Calculated properties

| crystal | symmetry | functional | mixing enthalpy with respect to P4mm Y2O2BrI and P4mm La2O2BrI [meV/atom] |
|---|---|---|---|
| LaYO2BrI | Imm2 | LDA | 13.92 |